Task: estimate the HSE06 ΔSCF on r²SCAN+rVV10 geometries result for a Ti atom (in C6H14O2Ti; bonded to 2 O, and to 2 O of the surface) of the adsorbed product of the step O-H* + O-Ti(OiPr)3* → (O)2Ti(OiPr)2* + iPrOH (earlier: Ti(OiPr)4 binds at O-H and loses OiPr as iPrOH) on amorphous InGaZnO4 bearing 6.9 OH groups per square nanometer (coverage 0.86 per nm²) (remark: not checked against measurements; one small patch, and a learned potential made the glass; the surface is metastable, as it has a lower form; the product may have lower forms; less sure for a transition metal in a compound).
Answer: core-level Ti 2p3/2 binding-energy shift (relative to Ti bonded to 4 O in gaseous Ti(OiPr)4) -0.52 eV

Task: estimate the DD-r²SCAN result for the (Ga(Zr)–F(i)) defect complex in m-zirconia (in its lowest form at each charge) (remark: not checked against measurements).
Answer: relaxation volume in charge state 0 5.3 Å3, biaxial strain coefficient of the formation energy, (001) plane, tensile strain positive, charge state q = 0 181 meV/% and strain derivative of the defect formation energy under uniaxial tension along [100], charge state 0 -30 meV/%

Q: What does RPBE//rev-vdW-DF2 give for ScBr3 adsorbed on Al/Sc-terminated Al3Sc(111) precovered with 5.2 C2H5 per nm² (1.16 nm² cell) (remark: the same calculation in rev-vdW-DF2 missed its lab check on clean surfaces; it binds differently on the clean surface)?
A: The weakening of adsorption relative to the clean surface (positive if weaker) is 1.67 eV.

Task: estimate the HSE06 on r²SCAN geometries result for an O atom (bonded to 1 Ga and 2 Zn; 2.76 Å from the defect) at an O vacancy (charge +2; the missing O was bonded to 2 In and 1 Zn; nearest metals In at 1.7 Å, In at 2.4 Å, Zn at 2.8 Å, Ga at 3.1 Å and Zn at 3.5 Å) in amorphous InGaZnO_x (In/Ga/Zn molar ratio 2/1/2) (remark: such values missed their lab check; a learned potential made the glass).
Answer: ¹⁷O NMR quadrupolar coupling parameter C_Q 4.54 MHz

Task: estimate the TASK result for V_O with 2 added H near the a-ZrO2/a-Al2O3 interface (0.1 Å into the amorphous Al2O3 from interface 1) (remark: one site in one model; the passivant doesn't stay bonded at the defect; includes a wider rearrangement of the stack; the same calculation in HSE06 missed its lab check).
Answer: thermodynamic transition level ε(+4/+2) relative to the valence band maximum of amorphous ZrO2 2.41 eV

Q: What does rev-vdW-DF2 give for the reaction Zr(CH3O)(CH3)* → Zr(CH3)* + CH3O* on Si-terminated ZrSi2(021) (axes c < a < b) (remark: the barrier may be too low, as DFT didn't follow the whole path)?
A: The Zr-O bond length in the transition state (breaking bond) is 3.12 Å, the magnitude of the imaginary vibrational wavenumber at the saddle point, slab kept rigid is 56 cm^-1, the net charge on the adsorbate at the saddle point (Bader partitioning) is 0.16 e and the change in forward activation energy on including zero-point energy is -0.03 eV.

Q: What does rev-vdW-DF2 give for the reaction Ru(C2H5)Cp(CO)2* → Ru(cyclo[CCHCHCHCH])(C2H5)(CO)2* + H* on Ru(0001) precovered with 7.5 NH per nm² (1.59 nm² cell) (remark: this method missed its lab check on clean surfaces' barriers; the layer has a lower arrangement that the search missed)?
A: The activation energy from the adsorbed reactant is 0.51 eV, the ETS relative to the gas-phase reactant is -1.48 eV and the coverage-induced shift of the transition-state energy from its clean-surface value, both relative to the gas phase is 1.15 eV.

Task: estimate the r²SCAN ΔSCF result for a Hf atom (bonded to 5 O at 2.03 to 2.17 Å and 1 F at 2.15 Å; bonded to the added F; 3.0 Å into the orthorhombic Hf0.5Zr0.5O2 from the electrode's outer plane that the polarization points towards) at interstitial F (2.4 Å into the orthorhombic Hf0.5Zr0.5O2 from the electrode's outer plane that the polarization points towards) in a stack of TiN(111)/Hf0.5Zr0.5O2 (orthorhombic)/TiN(111) + 5.6 O/nm² (remark: atoms' shifts narrowly missed their lab check; one small model of the interface; the oxide has a head-to-head domain wall; without the defect, a final state screened by an electron from the metal, up to 1 eV under the poorly screened one; a final state screened by an electron from the metal, up to 1 eV under the poorly screened one; the frozen core made Hf's shifts 21% too large in test molecules).
Answer: Hf 4f core-level shift relative to the same atom in the defect-free structure 0.01 eV

Task: estimate the rev-vdW-DF2 with HSE06 band edges result for an Au(Pb) center in lead zirconate (Pbam) (on the 4h site with 8 O neighbours at a mean 2.73 Å, with the pure elements as reservoirs) (remark: not checked against measurements).
Answer: formation energy (EF = Eg/2) 2.87 eV and stable charge state q at midgap EF -1 e

Task: estimate the harmonic transition-state theory on optB88-vdW//rev-vdW-DF2 result for the surface reaction CH3CH2I_ads → CH2CH2I_ads + H_ads on Mo(110) with 10.7 × 10¹⁴ cm⁻² of preadsorbed F (1.12 nm² cell) (remark: the same calculation in rev-vdW-DF2 missed its lab check on clean surfaces' barriers; the layer has a lower arrangement that the search missed; the barrier may be too high, as the path starts above the reactants' lowest state; the layer rearranges into a higher form than its reference, and a lower one may exist).
Answer: log10 of the forward rate constant in s⁻¹ at 200 °C 2.2, log10 of the forward rate constant in s⁻¹ at 300 °C 3.9 and log10 of the forward rate constant in s⁻¹ at 400 °C 5.1

Task: estimate the r²SCAN-D4/SMD//B3LYP-D4 result for the Si-Si bond-breaking attack of OH⁻(aq) on the SiH2(SiH3)-SiH3 cluster model of silicon (6 further explicit waters, etchant at 1 mol/L, associative path) (remark: this method missed its lab check; the change with temperature is unreliable).
Answer: log10 of the Eyring rate constant per bond (s⁻¹) at 80 °C and 1 M etchant 2.3

Task: estimate the r2SCAN meta-GGA result for an O vacancy near the interface of HfO2/SiO2 on Si0.75Ge0.25(001) strained to Si (1.2 Å into the amorphous SiO2 from interface 1, the upper (001) face of Si0.75Ge0.25 against SiO2, total charge 0, reaction: Si-Si + HF → Si-F + H-Si) (remark: one path at one site in one model; may include a change elsewhere in the stack; not checked against measurements).
Answer: Ea,fwd 0.93 eV, ETS − EFS 3.28 eV and reaction energy (negative = exothermic) -2.35 eV

Q: What does r2SCAN meta-GGA give for nitrogen substituting for oxygen in amorphous gallium zinc oxide with Ga:Zn = 1:1 (at an O site originally bonded to Ga at 1.86 Å, Ga at 1.87 Å, Zn at 1.93 Å, Fermi level at the conduction band minimum, against ½N2 and ½O2) (remark: a learned potential made the glass; not checked against measurements, and a related check on crystals missed; one site in one model)?
A: The defect formation energy E^f[X^q] for q = -1 is 3.52 eV.

Q: What does HSE06 ΔSCF on r²SCAN geometries give for a Ga atom (with a share of the trapped electrons; neighbours O at 1.92, 1.95 and 2.04 Å; nearest metal Ga at 2.52 Å; 1.59 Å from the defect) at an O vacancy (charge 0; the missing O was bonded to 2 Ga and 1 Zn; nearest metals Ga at 1.2 Å, Ga at 1.6 Å, Zn at 2.5 Å, Ga at 3.1 Å and Ga at 3.3 Å) in amorphous gallium-zinc oxide (5:1 Ga:Zn) (remark: not checked against measurements; a learned potential made the glass)?
A: The Ga 2p BE shift vs. mean Ga BE of the defect-free film is -0.02 eV.

Task: estimate the HSE06 hybrid DFT result for a Fe(Ga) center in GaAlSb2 (P-4m2) (an ordered alloy) (remark: this method missed its lab check).
Answer: highest stable defect charge state 0.00 e and minimum stable charge q_min -1 e

Q: What does HSE06 hybrid DFT give for an O atom (bonded to 3 Hf at 2.08 to 2.21 Å; 2.4 Å from the defect's centre; 1.6 Å into the amorphous HfO2 from the interface) at an O vacancy (charge 0; 1.1 Å into the amorphous HfO2 from the interface) in a stack of amorphous InGa3Zn2O8 with an amorphous HfO2 overlayer (remark: one small model of the interface)?
A: The ground-state IAO charge of O is -0.81 e.

Task: estimate the r²SCAN with a full core hole result for an O atom (neighbours Ga at 1.84 Å (which has 4 O), Ga at 1.91 Å (5 O), In at 2.22 Å (5 O); 2.49 Å from the defect) at an O vacancy (charge 0; the missing O was bonded to 1 In and 2 Ga; nearest metals Ga at 1.5 Å, In at 1.9 Å, Ga at 2.4 Å, Ga at 3.3 Å and Ga at 3.7 Å) in amorphous InGaZnO_x (In/Ga/Zn molar ratio 2/3/1) (remark: such values missed their lab check; a learned potential made the glass).
Answer: chemical shift of the O K absorption edge onset vs. the same atom with the defect absent -0.27 eV and O K-edge XAS centroid shift vs. the same atom in the defect-free structure -0.18 eV

Q: What does r²SCAN on PBEsol geometries give for randomly distributed substitutional Cu on Ir sites in iridium (Fm-3m) (5.8 per 100 lattice sites)?
A: The approx. Ir share of PDOS(EF) is 97 % and the approx. Cu share of PDOS(EF) is 3 %.

Q: What does B2GP-PLYP-D3(BJ)//ωB97X-D3(BJ) give for the gas-phase dissociative ionization e⁻ + MnCp(CO)(CNMe) → MnCp(CNMe)⁺ + CO + 2 e⁻ (CNMe: methyl isocyanide) (remark: not checked against measurements; a ground state's spin is unsure; spin-contaminated)?
A: The 0 K thermochemical threshold energy is 5.77 eV.

Task: estimate the LAK on r²SCAN geometries result for InAs (F-43m) with Cl on 3.12% of the As sites (5.6×10²⁰ cm⁻³) (periodic array of neutral dopants, at the undoped r2SCAN+rVV10 lattice, site symmetry mm2, no spin-orbit coupling) (remark: not checked against measurements; the host is distorted throughout the cell).
Answer: calculated center of gravity of the in-gap impurity band relative to the valence-band maximum 0.07 eV, calculated in-gap impurity band minimum (energy above the VBM) -0.01 eV, calculated highest energy of the in-gap dopant band relative to the VB edge 0.12 eV, fractional occupancy f of the in-gap impurity band 100 %, degree of localisation on Cl of the impurity band in the gap 7 % and total projected weight of the in-gap impurity states on Cl's neighbors 29 %

Task: estimate the DFT-LDA result for rutile-phase TiO2 containing 3 V and 1 Li in place of Ti atoms per 16 formula units (lowest arrangement found, stress-free, space group Cm, the ideal rutile cell's axes a ≤ b) (remark: the same calculation in r2SCAN+rVV10 missed its lab check; functionals disagree on whether it's polar; the cell is polar, so this may be a frozen ferroelectric's response; undoped rutile TiO2 comes out much too soft).
Answer: polar soft-mode frequency ωSM along a 44 cm^-1, soft-mode frequency along the b axis 44 cm^-1, soft phonon frequency for polarization along c 98 cm^-1, fractional soft-mode contribution to ε_ion along a 0.50, fraction of the b-axis ionic permittivity due to the soft mode 0.50 and soft-mode fraction of the ionic dielectric constant along c 0.19

Q: What does PBEsol ΔSCF on r²SCAN+rVV10 geometries give for a C atom (in C4H8O; bonded to H, O and C, and to C of the surface) of reacted butanal (turned into C5H11O (with CH3 from the slab, on Si)) on amorphous SiO2 with 2.1 OSiMe3 and 2.1 OH per nm² (coverage 0.69 per nm²) (remark: its lab check passed, but had no case like this; one small patch, and a learned potential made the glass; the surface is metastable, as it has a lower form; other products may be lower)?
A: The C 1s binding energy (referenced to the vacuum level of the adsorbate-free surface, calibrated to one measured line) is 291.19 eV.

Task: estimate the r2SCAN meta-GGA result for an O atom (bonded to 2 In and 1 Ga; to 1 In and 2 Ga without the defect; 2.96 Å from the defect) at an O vacancy holding one H (charge +1; as H on metal; the missing O was bonded to 3 Ga; nearest metals Ga at 1.5 Å, Ga at 1.9 Å, Ga at 3.4 Å, Ga at 3.6 Å and Ga at 3.6 Å) in amorphous indium-gallium oxide (1:5 In:Ga) (remark: not checked against measurements; a learned potential made the glass; includes a lasting rearrangement of the glass; without the cell's charged background, about 0.2 eV higher per unit of positive charge; with the core hole its sign may differ).
Answer: O 1s BE shift (initial state only) vs. mean O BE of the defect-free film -0.22 eV and defect-induced initial-state shift in the O 1s binding energy of the same atom -0.67 eV

Q: What does RPBE-D3(0) on r²SCAN+rVV10 geometries give for one HF molecule on free-standing monolayer h-BN with a pyrene-shaped 16-atom pore (four fused rings) whose 10 edge atoms are each terminated by one H (the relaxed defect's two sides differ, and one is called the upper) (remark: r2SCAN+rVV10 missed its lab check on the few such cases measured)?
A: The adsorption energy (in its physisorption well on the way out below, negative if bound) is -0.314 eV and the adsorption energy (in its physisorption well on the upper side on the way in, negative if bound) is -0.266 eV.